Simulation summary

Formula	Case	Functional	Result
intermediate state in In-O bond cleavage by H₃PO₄(aq) in In₂O₃ modeled as the cluster In(OH)F(H₂O)-OIn(OH)₂(H₂O)	3 further explicit waters, etchant at 1 mol/L, a path on which the metal first binds the new group; at this point: with the bond whole and a new group other than water on the metal	B3LYP-D4/C-PCM	In-O distance (bond to the leaving group) 2.149 Å
protolytic elimination of HF from InF₃ + CH₃OH to form In(CH₃O)F₂ in the gas phase	-	ωB97X-D3(BJ)	In-O distance (new bond in the first product) 1.95 Å; In-O Mayer bond order (new bond in the first product) 1.02; Hirshfeld charge on the In in the first product 0.92 e; H-F distance (new bond in the second product) 0.93 Å; H-F Mayer bond order (new bond in the second product) 0.97
gaseous In(OtBu)	-	PBE0-D3(BJ)	In-O distance (centre to ligand) 2.012 Å; intrinsic atomic orbital charge on the central In 0.49 e; Bader charge on the central In 0.70 e
the third transition state in the aqueous cleavage of the In-O bond of In(OH)2(H2O)-OZn(OH)(H2O)2 (a cluster model of an oxide of In, Ga, Zn or Sn, such as IGZO or ITO) by HCl	3 further explicit waters, etchant at 1 mol/L, its parts already together, a path on which the metal first binds the new group; at this point: In-O breaks	B3LYP-D4/C-PCM	In-O distance (bond to the leaving group) 3.134 Å; magnitude of the imaginary frequency 82 cm-1
gaseous In(OtBu)3	-	PBE0-D3(BJ)	In-O distance (centre to ligand) 1.980 Å; intrinsic atomic orbital charge on the central In 1.28 e; Bader charge on the central In 1.81 e
transition state in the aqueous cleavage of the In-O bond of In(OH)F(H2O)-OIn(OH)2(H2O) (a cluster model of In2O3) by acid hydrolysis with H3O⁺	3 further explicit waters, etchant at 1 mol/L, hydrolysis; at this point: In-O breaks	B3LYP-D4/C-PCM	In-O distance (bond to the leaving group) 3.017 Å; magnitude of the imaginary frequency 113 cm-1
the gas-phase protolysis InF3 + HCOOH → In(HCOO)F2 + HF	-	ωB97X-D3(BJ)	In-O distance (new bond in the first product) 2.17 Å; In-O Mayer bond order (new bond in the first product) 1.00; Hirshfeld charge on the In in the first product 0.89 e; H-F distance (new bond in the second product) 0.93 Å; H-F Mayer bond order (new bond in the second product) 0.97
the second transition state in the aqueous cleavage of the In-O bond of In(OH)2(H2O)-OZn(OH)(H2O)2 (a cluster model of an oxide of In, Ga, Zn or Sn, such as IGZO or ITO) by oxalic acid	3 further explicit waters, etchant at 1 mol/L, a path on which the metal first binds the new group; at this point: In-O forms	B3LYP-D4/C-PCM	In-O distance (bond to the leaving group) 2.145 Å; magnitude of the imaginary frequency 59 cm-1; In-O distance (forming bond) 3.126 Å; angle between the forming bond and the bond to the leaving group 60 degrees
second transition state in the aqueous cleavage of the In-O bond of In(OH)2(H2O)-OSi(OH)3 (a cluster model of a silicate of In) by HF	3 further explicit waters, etchant at 1 mol/L, a path on which the metal first binds the new group; at this point: 2 H transfers	B3LYP-D4/C-PCM	In-O distance (bond to the leaving group) 2.287 Å; magnitude of the imaginary frequency 574 cm-1
second intermediate in the aqueous cleavage of the In-O bond of In(OH)2(H2O)-OZn(OH)(H2O)2 (a cluster model of an oxide of In, Ga, Zn or Sn, such as IGZO or ITO) by oxalic acid	3 further explicit waters, etchant at 1 mol/L, a path on which the metal first binds the new group; at this point: with the bond whole and a new group other than water on the metal	B3LYP-D4/C-PCM	In-O distance (bond to the leaving group) 2.173 Å
3rd TS of In-O scission in In₂O₃ wet etching (etchant H₂SO₄, water solvent, cluster model In(OH)₂(H₂O)-OIn(OH)₂(H₂O))	3 further explicit waters, etchant at 1 mol/L, its parts already together, a path on which the metal first binds the new group; at this point: In-O breaks	B3LYP-D4/C-PCM	In-O distance (bond to the leaving group) 3.260 Å; magnitude of the imaginary frequency 115 cm-1
the second transition state in the aqueous cleavage of the In-O bond of In(OH)2(H2O)-OIn(OH)2(H2O) (a cluster model of In2O3) by F⁻	3 further explicit waters, etchant at 1 mol/L, a path on which the metal first binds the new group; at this point: In-O breaks	B3LYP-D4/C-PCM	In-O distance (bond to the leaving group) 2.936 Å; magnitude of the imaginary frequency 111 cm-1
third intermediate in the aqueous cleavage of the In-O bond of In(OH)2(H2O)-OIn(OH)2(H2O) (a cluster model of In2O3) by H3PO4	3 further explicit waters, etchant at 1 mol/L, a path on which the metal first binds the new group; at this point: with the bond whole and a new group other than water on the metal	B3LYP-D4/C-PCM	In-O distance (bond to the leaving group) 2.214 Å
first intermediate in the aqueous cleavage of the In-O bond of [In(OH)3-OSi(OH)3]⁻ (a cluster model of a silicate of In) by H2O2 (keeping its O-O bond)	3 further explicit waters, etchant at 1 mol/L, a path on which the metal first binds the new group; at this point: with the bond whole and a new group other than water on the metal	B3LYP-D4/C-PCM	In-O distance (bond to the leaving group) 2.106 Å
the first transition state in the aqueous cleavage of the In-O bond of In(OH)2(H2O)-OIn(OH)2(H2O) (a cluster model of In2O3) by HF	3 further explicit waters, etchant at 1 mol/L, a path on which the metal first binds the new group; at this point: In-F forms	B3LYP-D4/C-PCM	In-O distance (bond to the leaving group) 2.129 Å; magnitude of the imaginary frequency 92 cm-1; In-F distance (forming bond) 2.847 Å; angle between the forming bond and the bond to the leaving group 86 degrees
the first transition state in the aqueous cleavage of the In-O bond of In(OH)2(H2O)-OGa(OH)2(H2O) (a cluster model of an oxide of In, Ga, Zn or Sn, such as IGZO or ITO) by HF	3 further explicit waters, etchant at 1 mol/L, a path on which the metal first binds the new group; at this point: In-F forms and In-O breaks	B3LYP-D4/C-PCM	In-O distance (bond to the leaving group) 2.165 Å; magnitude of the imaginary frequency 118 cm-1; In-F distance (forming bond) 2.601 Å; angle between the forming bond and the bond to the leaving group 82 degrees
the second transition state in the aqueous cleavage of the In-O bond of In(OH)2(H2O)-OSn(OH)3 (a cluster model of an oxide of In, Ga, Zn or Sn, such as IGZO or ITO) by HCl	3 further explicit waters, etchant at 1 mol/L, its parts already together, a path on which the metal first binds the new group; at this point: In-O breaks	B3LYP-D4/C-PCM	In-O distance (bond to the leaving group) 3.023 Å; magnitude of the imaginary frequency 84 cm-1
gaseous In(OMe)3	name: trimethoxoindium	ωB97X-D3(BJ)	In-O distance (center to ligand) 1.967 Å; O-In-O angle 120 degrees
intermediate state in In-O bond cleavage by HCl(aq) in In₂O₃ modeled as the cluster InF₂(H₂O)-OIn(OH)₂(H₂O)	3 further explicit waters, etchant at 1 mol/L, its parts already together, a path on which the metal first binds the new group; at this point: with the bond whole and a new group other than water on the metal	B3LYP-D4/C-PCM	In-O distance (bond to the leaving group) 2.177 Å; In-Cl distance (new bond) 2.476 Å; angle between the new bond and the bond to the leaving group 91 degrees
second intermediate in the aqueous cleavage of the In-O bond of In(OH)2(H2O)-OSn(OH)3 (a cluster model of an oxide of In, Ga, Zn or Sn, such as IGZO or ITO) by HF2⁻	3 further explicit waters, etchant at 1 mol/L, a path on which the metal first binds the new group; at this point: with the bond whole and a new group other than water on the metal	B3LYP-D4/C-PCM	In-O distance (bond to the leaving group) 2.259 Å
the intermediate in the aqueous cleavage of the In-O bond of In(OH)2(H2O)-OSn(OH)3 (a cluster model of an oxide of In, Ga, Zn or Sn, such as IGZO or ITO) by HF with H3O⁺	3 further explicit waters, etchant at 1 mol/L, its parts already together, a path on which the metal first binds the new group; at this point: with the bond whole and a new group other than water on the metal	B3LYP-D4/C-PCM	In-O distance (bond to the leaving group) 2.144 Å; In-F distance (new bond) 2.040 Å; angle between the new bond and the bond to the leaving group 172 degrees
the third transition state in the aqueous cleavage of the In-O bond of In(OH)2(H2O)-OIn(OH)2(H2O) (a cluster model of In2O3) by HO2⁻ (keeping its O-O bond)	3 further explicit waters, etchant at 1 mol/L, a path on which the metal first binds the new group; at this point: In-O breaks	B3LYP-D4/C-PCM	In-O distance (bond to the leaving group) 3.108 Å; magnitude of the imaginary frequency 80 cm-1
gaseous [In(OMe)]2	-	PBE0-D3(BJ)	In-O distance (centre to ligand) 2.218 Å; intrinsic atomic orbital charge on the central In 0.48 e; Bader charge on the central In 0.73 e; distance between the two central atoms 3.577 Å
intermediate state in In-O bond cleavage by HCl(aq) in In₂O₃ modeled as the cluster In(OH)F(H₂O)-OIn(OH)₂(H₂O)	3 further explicit waters, etchant at 1 mol/L, its parts already together, a path on which the metal first binds the new group; at this point: with the bond whole and a new group other than water on the metal	B3LYP-D4/C-PCM	In-O distance (bond to the leaving group) 2.179 Å; In-Cl distance (new bond) 2.474 Å; angle between the new bond and the bond to the leaving group 91 degrees
first transition state in the aqueous cleavage of the In-O bond of In(OH)2(H2O)-OZn(OH)(H2O)2 (a cluster model of an oxide of In, Ga, Zn or Sn, such as IGZO or ITO) by HF with H3O⁺	3 further explicit waters, etchant at 1 mol/L, its parts already together, a path on which the metal first binds the new group; at this point: In-F forms	B3LYP-D4/C-PCM	In-O distance (bond to the leaving group) 2.176 Å; magnitude of the imaginary frequency 93 cm-1; In-F distance (forming bond) 2.786 Å; angle between the forming bond and the bond to the leaving group 82 degrees
first transition structure for scission of the In-O bond of In(OH)F(H₂O)-OIn(OH)₂(H₂O), a molecular model of In₂O₃, by the F⁻ ion in water	3 further explicit waters, etchant at 1 mol/L, a path on which the metal first binds the new group; at this point: In-F forms	B3LYP-D4/C-PCM	In-O distance (bond to the leaving group) 2.204 Å; magnitude of the imaginary frequency 95 cm-1; In-F distance (forming bond) 2.902 Å; angle between the forming bond and the bond to the leaving group 83 degrees